DFT results

crystal & space group & method & small-sphere absorption in water over the 400–700 nm range [μm²/μm³] & small-sphere absorption in water over the 700–1350 nm range [μm²/μm³] \\
\hline
MgHfCo4 & F-43m & r²SCAN & 15 & 4.1 \\
barium palladium silicide BaPd$_{12}$Si$_6$ & R-3m & r²SCAN & 21 & 6.8 \\
W-Fe-Ni compound WFeNi$_2$ & I4/mmm & r²SCAN & 7.9 & 4.1 \\
rhodium boride Rh$_5$B$_2$ & C2/c & r²SCAN & 14 & 3.0 \\
Ca-Rh-Zn compound Ca$_2$RhZn & Amm2 & r²SCAN & 24 & 6.6 \\
strontium tungsten nickel phosphide SrWNiP$_2$ & I-4m2 & r²SCAN & 17 & 6.6 \\
Ba-Ca-Rh-In compound BaCaRhIn$_2$ & P4/mmm & r²SCAN & 19 & 7.9 \\
ScPdPt & P63/mmc & r²SCAN & 14 & 5.8 \\
Sc-Zr-Ga compound Sc$_4$ZrGa$_5$ & P4/mmm & r²SCAN & 13 & 6.6 \\
Nb6InSi & Pm-3 & r²SCAN & 12 & 4.5 \\
W-Pt-Al compound WPt$_9$Al$_2$ & P4/mmm & r²SCAN & 8.6 & 2.7 \\
Y-Ni-Ga compound Y$_2$Ni$_4$Ga$_3$ & Cmce & r²SCAN & 19 & 5.3 \\
platinum copper arsenide Pt$_3$CuAs$_8$ & R-3 & r²SCAN & 8.7 & 3.0 \\
scandium zirconium arsenide Sc$_5$ZrAs$_6$ & C2/m & r²SCAN & 12 & 5.8 \\
U-Co-In compound U$_2$Co$_2$In & P4/mbm & r²SCAN & 13 & 4.1 \\
LaCoPdAs2 & P4/nmm & r²SCAN & 16 & 8.0 \\
ordered Hg$_{0.5}$Cd$_{0.5}$Po & R3m & r²SCAN+rVV10 & 15 & 3.3 \\
Ru-Cu-Al compound RuCuAl & Cmmm & r²SCAN & 16 & 5.5 \\
double perovskite barium magnesium rhenium oxide & - & r²SCAN & 0.62 & 0.49 \\
Ti-Ag compound TiAg$_3$ & P4/nmm & r²SCAN & 22 & 3.9 \\
yttrium gold aluminum silicide Y$_2$Au$_3$Al$_4$Si$_2$ & Cmmm & r²SCAN & 18 & 5.6 \\
ordered ZrNi$_2$Ga$_{0.5}$Al$_{0.5}$ & P-3m1 & r²SCAN & 12 & 7.4 \\
barium platinum silicide BaPt$_2$Si$_2$ & Fddd & r²SCAN & 32 & 6.1 \\
TiPd2Pt & P4/mmm & r²SCAN & 7.4 & 1.7 \\
MoIr & P4/mmm & r²SCAN & 7.7 & 3.3 \\
hafnium zirconium nickel germanide Hf$_2$ZrNi$_4$Ge$_4$ & Immm & r²SCAN & 13 & 4.6 \\
MgCu5Au7 & Imm2 & r²SCAN & 25 & 2.2 \\
Ca4RhPt & C2/c & r²SCAN & 30 & 6.9 \\
ordered Y$_2$ZnGa$_{0.5}$Al$_{0.5}$ & R-3m & r²SCAN & 13 & 3.5 \\
potassium nickel bromide K$_2$NiBr$_6$ & Fm-3m & r²SCAN+U+rVV10 & 14 & 23 \\
Y2IrAu3Ga4 & P-4m2 & r²SCAN & 18 & 5.9 \\
barium gold bismuth antimonide BaAu$_2$BiSb & P2$_1$/m & r²SCAN+rVV10 & 15 & 6.6 \\